DD-r²SCANH run on LiNdTiO₄ (#129) (remark: 4f levels left out) finished: excess of the least direct gap over the band gap by DD-r2SCANH = 0.07 eV
r²SCAN+rVV10 run on MoAl₁₂ (#204) finished: volume = 16 Å³ per atom
r²SCAN+rVV10 run on BaPd₃Cu₂ (#191), (101̄0) facet finished: surface energy = 1.5 J/m²
DFT (r2SCAN) run on Ti₂CSb (#194) finished: surface energy of the lowest termination of the easiest face = 0.28 J/m², work function of the lowest termination of the easiest face = 4.82 eV